First-principles data

Crystal  Space group  Case  Functional  Remark  Result
SnSiGe2  Imm2  (110) surface, 11.8 Å film, hydrogen-capped  LAK  -  electron affinity 3.2 eV
body-centered cubic Mo  -  substitutional Pd dopant (PdMo), site fraction 1/32  HSE06  doubtful: it includes the strain energy of another functional's geometry  substitutional energy 1.0 eV
AuAg3Pd4V4  C2  -  PBEsol  doubtful  atomic volume 15 A^3/atom
PtCoSe4  P2/m  two-dimensional (2D) nanosheet, 3 monolayers  r2SCAN+rVV10  -  cleavage energy Ecl 0.7 J/m²
Bi3Ga3Zr10  P-62m  -  vdW-DF  -  density of states within about 0.4 eV of the Fermi energy 0.665 states/eV per atom
Sc2Se3  C2/m  substitutional I impurity at the Se site (ISe) (site 1 of 2), site fraction 1/18  HSE06  doubtful: it includes the strain energy of another functional's geometry  substitutional energy 1.2 eV
Mo3B2  P4/mbm  substitutional Cl impurity at the B site (ClB), site fraction 1/12  r²SCAN  -  a-axis length 6.082 Å; lattice parameter c 3.181 Å; avg. dopant–NN distance 2.276 Å; ΔV_atom/V_atom 3.135 %
Au2Ag12In5  C2/m  (010) surface, 7.7 Å film  PBEsol  -  surface energy 0.9 J/m²
Cd3Zn3Ba5  P-6m2  -  optB86b-vdW  doubtful: it includes the strain energy of another functional's geometry  formation energy -0.2 eV atom⁻¹
SnPt5P  P4/mmm  -  r²SCAN  -  a-axis length 3.956 Å; lattice parameter c 7.108 Å
Sn3Cu2  -  (0001)-oriented slab, ~13 Å thick, outermost Sn replaced by In  PBEsol  -  average nearest-neighbour interatomic distance 2.613 Å; thickness between the outermost atoms 10.73 Å; shortest interatomic distance between a substituted site and the remainder of the film 2.685 Å
Fe6BSi2  P31m  neutral missing Fe atom (VFe) (13-fold site), relative to the pure elements, supercell of 27 atoms  r²SCAN  -  E_f 1.5 eV